Calculated properties

| formula | functional | interface energy E$_{int}$ [J/m^2] |
|---|---|---|
| Au/Ge(110) contact | r2SCAN | 0.590 |
| SrGe/Ge(111) contact | r2SCAN | 0.344 |
| HfSi/SiGe(110) contact | r2SCAN | 1.41 |
| Sr/GaAs(001) contact | r2SCAN | -2.94 |
| LaSi/BP(001) contact | r2SCAN | 0.363 |
| NbGe$_{2}$/Ge(001) contact | r2SCAN | 1.09 |
| Tl/SiGe(110) contact | r2SCAN | 0.849 |
| Y$_{3}$Si$_{5}$/CdS(0001) contact | r2SCAN | -1.61 |
| NiGe on BeTe(110) | r2SCAN | 1.39 |
| NiGe/AlSb(110) contact | r2SCAN | 0.793 |
| TiN/InAlP$_{2}$(110) contact | r2SCAN | 1.70 |
| Au/AlSb(110) contact | r2SCAN | -0.0995 |